Formula; Symmetry; Case; experiment; Method; Remark; Result
monoclinic SrTiF₅; C2/c; at 3 GPa; -; r2SCAN+D3(BJ); -; net moment 0.14 μB per atom
tetragonal Cu₃AgCl₄; I4̄2m; -; -; HSE06; without LO-TO splitting; top optical phonon 225 cm⁻¹
trigonal CaLaCu₂As₂; P3̄m1; on the lattice of CaLaPd2As2; -; HSE06; -; theoretical band gap 0.00 eV
tetragonal ScTiPd₄Al₂; P4/mmm; -; -; r2SCAN; -; density of states within about 0.2 eV of the Fermi level 0.542 states/eV per atom
TiPt2In; Fm-3m; -; -; PBEsol; -; volume 16.4 Å³ per atom
rhombohedral HfTeCl₂; R3m; -; -; PBEsol+D3(BJ)+SOC; -; energy of formation -1.08 eV per atom
rhombohedral NaGeAs; R3m; -; -; N12; -; elastic Debye temperature 279.4 K
BaCa; Pm-3m; -; -; r2SCAN; -; "density 2.697 g/cm³; mean distance to the nearest neighbour 4.140 Å; lattice constant a 4.780 Å; mean distance from the Ca site to its 8 nearest neighbours 4.140 Å"
SrPtZn; P-6m2; -; -; r2SCAN; -; energy of formation -0.76 eV per atom
orthorhombic HfSi₂GeS₈; Cmm2; -; -; r2SCAN; -; density of states within about 0.4 eV of the Fermi level 0.143 states/eV per atom
hexagonal Hf₂V₃NbN₆; P6̄m2; on the lattice of Hf2Ta3NbN6; -; HSE06; -; theoretical band gap 0.00 eV
tetragonal Nb₂VRh; P4/mmm; -; -; PBEsol; -; resistivity at 300 K 44.9 μΩ cm
rhombohedral Y₂Ga₂AlN₅; R3̄m; -; -; HSE06; -; energy of formation -0.84 eV per atom
rhombohedral RaSrO₂; R3̄m; -; -; HSE06; -; theoretical band gap 3.86 eV
BaPdO3; P63/mmc; -; -; evGW@r2SCAN; -; theoretical smallest direct gap 4.008 eV
monoclinic LaHf₂Cd₃In₆; C2/m; -; -; MACE-MPA-0 (machine-learned potential); -; energy of formation -0.19 eV per atom
trigonal ordered Sn₀.₂₅Ge₀.₆₂₅Si₀.₁₂₅; P3m1; -1.5% uniaxial strain along [0001]; -; r2SCAN; -; volume 25.2 Å³ per atom
Zr2PtPdSi2; Pmn21; -; -; r2SCAN; without LO-TO splitting; top optical phonon 368 cm⁻¹
rhombohedral Ag₂CaSnCl₆; R3; -; -; r2SCAN+SOC; -; volume 26.6 Å³ per atom
Hg4Se3S; Amm2; -3% uniaxial strain along [010]; -; r2SCAN; -; "longest distance from S to its first shell of neighbours 2.638 Å; mean transverse strain 1.023 %"
monoclinic ordered NaTlSe₂.₅S₀.₅; Cm; -; -; PET-MAD-S 1.6 (machine-learned potential); doubtful: it relaxed to a cell whose proportions differ from the given one's by over 8%; energy of formation -0.54 eV per atom
orthorhombic HfNb₂AlC₄; Pmmm; -; -; r2SCAN; -; density of states within about 0.2 eV of the Fermi level 0.220 states/eV per atom
monoclinic AuMnO₂; C2/m; -; -; MACE-MPA-0 (machine-learned potential); not the ground state; volume 13.4 Å³ per atom
hexagonal ordered LiSrP₀.₅Sb₀.₅; P6̄m2; -; -; HSE06; -; "density 3.774 g/cm³; mean distance to the nearest neighbour 2.859 Å; lattice constant a 4.576 Å; lattice constant c 8.295 Å; mean distance from the Sb site to its 3 nearest neighbours 2.642 Å"
La3AgAl3Ge2; P-62m; -; -; r2SCAN; -; "resistivity from phonons at 300 K (in the basal plane) 146.3 μΩ cm; resistivity from phonons at 300 K (along c) 222.2 μΩ cm; electron-phonon coupling constant λ 1.061; electrons' mean free path at 300 K 2.090 nm"
rock-salt CdS; Fm-3m; -; CdS (wurtzite, P63mc): band gap 2.41 eV (300 K); rSCAN; -; theoretical band gap 0.57 eV
tetragonal Rb₂K₂OBr₂; I4/mmm; -; -; BLYP+D3; -; "shear modulus (Hill average) 9.69 GPa; Young's modulus (Hill average) 24.65 GPa; elastic constant C11 36.04 GPa; elastic constant C12 10.64 GPa; elastic constant C13 8.88 GPa"
tetragonal Cr₃WSb₈; P422; -; -; HSE06; -; volume 21.9 Å³ per atom
hexagonal Sc₂GeO; P6₃/mmc; -; -; MACE-MPA-0 (machine-learned potential); -; "shear modulus (Hill average) 54.05 GPa; Young's modulus (Hill average) 141.1 GPa; elastic constant C11 195.9 GPa; elastic constant C12 82.30 GPa; elastic constant C13 88.59 GPa; elastic constant C33 176.4 GPa"
rhombohedral Ca₂PtCu₃; R3̄m; -; -; r2SCAN; -; volume 17.2 Å³ per atom
BaCdMgTe3; Cmcm; -; -; MVS; -; theoretical smallest direct gap 1.972 eV
rhombohedral ordered Ga₀.₅Al₀.₅O; R3̄m; -; -; PBEsol; -; lowest optical phonon at the zone centre (negative if imaginary) 108.3 cm⁻¹